[transition-state theory on ωB97M-V//r2SCAN+rVV10] amorphous Al₂O₃ film surface with an areal OH density of 7.2/nm², reaction Mo(CO)6 → Mo(CO)5* + CO at a full inhibitor layer of benzotriazole (bound by benzotriazole + OH* → C6H4N3* + H2O; 3.6 per nm²), less one molecule per cell,, 1.11 nm² surface unit cell, gas-phase pressure of 10 Pa (remark: not checked against measurements; one patch of a glass that a learned potential made; the slab has a lower form; with estimated vibrations): common logarithm of the forward reaction rate coefficient (per second, from the adsorbed state) at 250 °C = 0.0